Pt$_{10}$TaHf [C2/m] | r²SCAN+rVV10 (remark: doubtful: it includes the strain energy of another functional's geometry) | energy of mixing from TaPt5 and HfPt5 in the Cmmm structure -0.103 meV/atom